First-principles data

crystal  symmetry  case  theory  remark  result
In4BN4As  R3m  -  HSE06  -  theoretical band gap 0.00 eV
K2BaIrO4  I-4m2  under biaxial strain of +1% in the (001) plane  M06-SX  -  theoretical band gap 2.98 eV
MgTi2C  R-3m  +3.6% shear, axes [11-20] and [0001]  r2SCAN  -  density of states within about 0.2 eV of the Fermi level 0.462 states/eV per atom; mean Fermi velocity 3.192 10⁵ m/s; energy relative to the unstrained cell 0.465 meV/atom; shear stress 0.620 GPa
ZrTeFI  R3m  -  r2SCAN+D3(BJ)  -  mean electron mass 1.13 m_e
Ge2Sb2Se5  P-3m1  14% unlike-species pairs, P-3m1 ordering  MACE-MPA-0 (machine-learned potential)  doubtful: it includes the strain energy of another functional's geometry  energy relative to the P-3m1 order with 29% unlike pairs 18.11 meV/atom
CoPt3Ni4  Imm2  -  EAM (force field)  without LO-TO splitting  top optical phonon 267 cm-1
Nb5Cd  Cmmm  -  LDA  -  density of states within about 0.2 eV of the Fermi level 0.893 states/eV per atom
CrPt2In  P4/mmm  -  r2SCAN  -  theoretical band gap 0.00 eV